Task: estimate the WC result for a LiMgAs(110) slab (space group F-43m) (thickness t = 11.0 Å).
Answer: ionization energy 4.56 eV

Task: estimate the PBEsol result for a (001) film of Co3Pd2 (about 8 Å thick ({210} on the underlying cubic axes), with Ni for the outermost Pd).
Answer: mean distance to the nearest neighbour 2.358 Å, height between the outermost atoms 6.693 Å and distance from a replaced site to the nearest atom of the rest of the film 2.288 Å

Q: What does r2SCAN give for W at the Ti position (W(Ti)) in δ-titanium dihydride (1 out of 16)?
A: The lattice constant a is 4.407 Å, the mean distance from the doped site to its 8 nearest neighbours is 1.876 Å and the change in volume per atom is -0.165 %.

Q: What does rVV10 give for an alpha-zirconium monosilicide(010) slab (thickness t = 7.5 Å)?
A: The work function is 3.75 eV.

Task: estimate the MACE-MPA-0 (machine-learned potential) result for O at the N position (O(N)) (next to 3 Al and 3 Nb) in Nb2AlN3 (space group C2/m) (1 out of 18).
Answer: substitution energy -2.09 eV

Task: estimate the WC result for the (001) surface of rutile MoO2 (space group P42/mnm) (4.0 Å film).
Answer: work function 3.24 eV
When MoO2 (P21/c) is measured, the work function is 5.9 eV (photoemission spectroscopy).

Task: estimate the HSE06 result for GeSi3C3Sn (space group Cm).
Answer: calculated smallest direct gap 0.659 eV

Task: estimate the r2SCAN result for a Ti2GeSi3(100) slab (space group C2) (thickness t = 6.3 Å) (remark: doubtful: it includes the strain energy of another functional's geometry).
Answer: surface energy 1.83 J/m²

Task: estimate the PET-OMAD-S+D3(BJ) (machine-learned potential) result for the (110) face of AlN (aluminum nitride) (space group F-43m) (thickness t = 9.3 Å).
Answer: surface energy 2.85 J/m²

Q: What does HSE06@PBE give for MoSn2 (space group P6_222)?
A: The calculated band gap is 0.69 eV.

Task: estimate the MACE-MPA-0 (machine-learned potential) result for PtPdSi2 (space group Pmn2_1).
Answer: lowest optical phonon at the zone centre (negative if imaginary) 47.46 cm⁻¹

Q: What does vdW-DF-C09 give for BaTl2 (space group P6_3/mmc)?
A: The formation energy is -0.49 eV per atom.

Task: estimate the PBEsol result for LiZn3 (space group P6_3/mmc).
Answer: density of states within about 0.2 eV of the Fermi level 0.262 states/eV per atom

Q: What does PBEsol give for neutral H in an interstitial position (H(i)) in HfZr4C2N3 (space group Cm) (supercell size: 30 atoms, reference: pure elements) (remark: doubtful: it includes the strain energy of another functional's geometry)?
A: The formation energy is 0.98 eV.

Task: estimate the revPBE result for B3 silver(I) chloride.
Answer: highest zone-centre vibration of the computed cell 188.5 cm⁻¹

Q: What does PBEsol give for Ti3Co3Ge2Si (space group P-62m)?
A: The lattice constant a is 6.073 Å and the lattice constant c is 3.659 Å.